Task: estimate the r2SCAN meta-GGA result for InTiS2 in R-3m.
Answer: Vzz at the In nucleus 7.61 ×10²¹ V/m², electric field gradient asymmetry η at the indium nucleus 0.00, size of the In NMR quadrupolar coupling CQ 142 MHz, highest zero-field quadrupole resonance frequency of the In nuclei 23.7 MHz, Vzz at the Ti nucleus -2.14 ×10²¹ V/m² and electric field gradient asymmetry η at the titanium nucleus 0.00